DFT-LDA gives KBiSTe (Cm) a formation energy from the elements of -0.71 eV atom⁻¹. WC gives Li2LaYS4 (I-4m2) a formation energy from the elements of -1.95 eV atom⁻¹. AM05 predicts that ordered NiVSi1.5Ge0.5 (P4mm) has a formation energy from the elements of -0.34 eV atom⁻¹. MS-PBEl gives In6N3P2As (Pmm2) a formation energy from the elements of 0.36 eV atom⁻¹. SevenNet-l3i5 (machine-learned potential) predicts that Fe3Pt2Pd5 (P4/mmm) has a formation energy from the elements of -0.03 eV atom⁻¹. hybrid DFT (HSE06) predicts that Al5CoPd3Pt (Pmm2) (remark: doubtful) has a formation energy from the elements of -0.96 eV atom⁻¹. LAK gives Rb2SbSeCl5 (I4mm) (remark: doubtful: it includes the strain energy of another functional's geometry) a formation energy from the elements of -1.41 eV atom⁻¹. DFT-LDA predicts that Sb2GaPAs2 (Imm2) (remark: doubtful: it includes the strain energy of another functional's geometry) has a formation energy from the elements of 0.00 eV atom⁻¹. SCAN+rVV10 gives CuAl3P2Te2 (P-4m2) a formation energy from the elements of -0.51 eV atom⁻¹. DFT (r2SCAN) gives Ag3POTe3 (Cm) a formation energy from the elements of -0.28 eV atom⁻¹. BEEF-vdW predicts that Y3Pt2Ni3 (P-62m) has a formation energy from the elements of -0.75 eV atom⁻¹. TM predicts that ZrRuOsAl (F-43m) has a formation energy from the elements of -0.53 eV atom⁻¹.